Calculated properties

crystal & space group & method & result \\
\hline
BaMg2AgZn & I4mm & r2SCAN & per-atom electron population of the occupied Ba(5p) states 6.0; normalized first moment of the occupied Ba 5p projected density of states about EF -13.91 eV; per-atom electron population of the occupied Ag(4d) states 9.9; normalized first moment of the occupied Ag 4d projected density of states about EF -5.17 eV; per-atom electron population of the occupied Zn(3d) states 10; normalized first moment of the occupied Zn 3d projected density of states about EF -7.35 eV \\
C₁₆H₁₈N₄O₄ & #2 & r2SCAN+rVV10 & per-atom electron population of the occupied C(2p) states 2.7; occupied C 2p band center relative to the valence band maximum -4.82 eV; per-atom electron population of the occupied H(1s) states 0.7; occupied H 1s band center relative to the valence band maximum -5.28 eV; per-atom electron population of the occupied O(2p) states 4.7; occupied O 2p band center relative to the valence band maximum -3.30 eV \\